DFT results

Q: What does r2SCAN-D4//PBE0-D3(BJ) give for the gas-phase reaction Mo(CO)6 → Mo(CO)5 + CO (remark: the same calculation in ωB97M-V missed its lab check)?
A: The reaction enthalpy at 298 K is 170.4 kJ/mol.